Calculated properties

When Al randomly substituted for Sc in Al3Sc (scandium trialuminide) (Pm-3m) (12.0 per 100 lattice sites, or 48% of the Sc sites) is calculated with PBEsol, the typical nearest-neighbor distance d(Sc–Sc) is 4.00 Å, the typical shortest Sc–Al distance for each Sc atom is 2.84 Å and the typical nearest-neighbor distance d(Al–Al) is 2.83 Å.